{"formula": "Ca2CuAgCoO2S2", "sg": "I-4m2", "xc": "DFT-PBEsol", "density of states within about 0.4 eV of the Fermi level [states/eV per atom]": 0.404, "spin polarisation near the Fermi level [%]": -74.51, "energy of mixing from Ca2Cu2CoO2S2 and Ca2Ag2CoO2S2 in the I4/mmm structure [meV/atom]": 26.81}
{"formula": "Ca2Rh3Zn", "sg": "R-3m", "case": "neutral Rh vacancy, 24-atom cell", "xc": "DFT-HSE06", "density of states within about 0.4 eV of the Fermi level [states/eV per atom]": 0.383}
{"formula": "ordered Ba₀.₅Ca₀.₅", "sg": "R-3m, rhombohedral", "case": "Nᵢ⁰, supercell size: 32 atoms", "xc": "AM05", "density of states within about 0.4 eV of the Fermi level [states/eV per atom]": 1.246}
{"formula": "W2TiMoTe8", "sg": "Pmm2", "case": "neutral W vacancy (site 1 of 2), 24-atom cell", "xc": "rVV10", "density of states within about 0.4 eV of the Fermi level [states/eV per atom]": 0.740}
{"formula": "La₂Ir₄Sn₃Ge", "sg": "P-4m2, tetragonal", "case": "Sn_Ir⁰ (site 1 of 3), supercell size: 30 atoms", "xc": "DFT-HSE06", "density of states within about 0.4 eV of the Fermi level [states/eV per atom]": 0.438}
{"formula": "Hf₅Ga", "sg": "Cmmm, orthorhombic", "case": "Ge_Ga, site fraction 1/6", "xc": "mBEEF", "density of states within about 0.4 eV of the Fermi level [states/eV per atom]": 1.003}
{"formula": "Hf₃B₂Bi", "sg": "P6₃/mmc, hexagonal", "xc": "DFT-HSE06", "remark": "doubtful", "density of states within about 0.4 eV of the Fermi level [states/eV per atom]": 0.303}
{"formula": "TiMo2AlC2", "sg": "P63/mmc", "case": "Pb substituting for Mo, 1 in 16", "xc": "SOGGA", "density of states within about 0.4 eV of the Fermi level [states/eV per atom]": 0.468}
{"formula": "Zr₂AgS₄", "sg": "I4₁/amd, tetragonal", "case": "Ta_Zr, site fraction 1/8", "xc": "DFT-r2SCAN", "density of states within about 0.4 eV of the Fermi level [states/eV per atom]": 0.346}
{"formula": "anti-CdI2-type Ta₂C", "case": "Cd_Ta, site fraction 1/18", "xc": "r2SCAN+SOC", "density of states within about 0.4 eV of the Fermi level [states/eV per atom]": 0.247}
{"formula": "Ti₂AlO", "sg": "P6₃/mmc, hexagonal", "xc": "DFT-HSE06", "density of states within about 0.4 eV of the Fermi level [states/eV per atom]": 0.441}
{"formula": "LaRh₂P₂", "sg": "Fmmm, orthorhombic", "case": "As_P (4-fold site), site fraction 1/12", "xc": "DFT-HSE06", "density of states within about 0.4 eV of the Fermi level [states/eV per atom]": 0.292}
{"formula": "Nb₂Co₃Cu", "sg": "R-3m, rhombohedral", "case": "Cu_Nb⁰, supercell size: 24 atoms", "xc": "DFT-r2SCAN", "density of states within about 0.4 eV of the Fermi level [states/eV per atom]": 0.861, "spin polarisation near the Fermi level [%]": 0.32, "net spin moment of the cell [μB]": 21.71, "largest spin moment on one atom [μB]": 1.762}
{"formula": "Mo₂FeB₂", "sg": "P4/mbm, tetragonal", "xc": "BEEF-vdW", "density of states within about 0.4 eV of the Fermi level [states/eV per atom]": 0.550, "spin polarisation near the Fermi level [%]": -18.52, "largest spin moment on one atom [μB]": 1.759}
{"formula": "Sc₄Ge₃", "sg": "I-43d, cubic", "xc": "LAK", "remark": "doubtful: the average over energy may be far from the value at the Fermi level itself, and can even change the other way", "density of states within about 0.4 eV of the Fermi level [states/eV per atom]": 0.456}
{"formula": "YCu₂Sb₂S₂O₄", "sg": "I4/mmm, tetragonal", "case": "V_Cu⁰, supercell size: 44 atoms", "xc": "DFT (LDA)", "density of states within about 0.4 eV of the Fermi level [states/eV per atom]": 0.337}
{"formula": "PdTe₂", "sg": "P-3m1, trigonal", "case": "Cr_Pd, site fraction 1/9", "xc": "DFT-PBEsol", "density of states within about 0.4 eV of the Fermi level [states/eV per atom]": 0.466, "spin polarisation near the Fermi level [%]": 2.10, "net spin moment of the cell [μB]": 2.958, "largest spin moment on one atom [μB]": 2.859}
{"formula": "Pt₈Ag", "sg": "I4/mmm, tetragonal", "case": "Bᵢ⁰, supercell size: 27 atoms", "xc": "DFT-r2SCAN", "density of states within about 0.4 eV of the Fermi level [states/eV per atom]": 0.986}
{"formula": "MnGa4Al", "sg": "I4/mcm", "case": "neutral O interstitial, 24-atom cell", "xc": "MS1", "density of states within about 0.4 eV of the Fermi level [states/eV per atom]": 0.431, "spin polarisation near the Fermi level [%]": -16.79, "largest spin moment on one atom [μB]": 1.854}
{"formula": "VZn₇", "sg": "Fm-3m, cubic", "case": "Hf_V, site fraction 1/4", "xc": "r2SCAN-L", "density of states within about 0.4 eV of the Fermi level [states/eV per atom]": 0.440}
{"formula": "Nb₃WMo₂Co₇", "sg": "R3m, rhombohedral", "case": "Ag_Mo (8-fold site), site fraction 1/8", "xc": "DFT-r2SCAN", "remark": "doubtful: the average over energy may be far from the value at the Fermi level itself, and can even change the other way", "density of states within about 0.4 eV of the Fermi level [states/eV per atom]": 1.071}
{"formula": "TiAu₄", "sg": "C2/m, monoclinic", "case": "Pb_Au, site fraction 1/24", "xc": "optB88-vdW", "density of states within about 0.4 eV of the Fermi level [states/eV per atom]": 0.786}
{"formula": "Ir₃Co", "sg": "P-6m2, hexagonal", "case": "Ni_Co, site fraction 1/9", "xc": "vdW-DF2", "density of states within about 0.4 eV of the Fermi level [states/eV per atom]": 1.278, "spin polarisation near the Fermi level [%]": -2.43, "net spin moment of the cell [μB]": 14.59, "largest spin moment on one atom [μB]": 1.510}
{"formula": "ZrTe", "sg": "P-6m2, hexagonal", "xc": "r2SCAN+SOC", "density of states within about 0.4 eV of the Fermi level [states/eV per atom]": 0.234}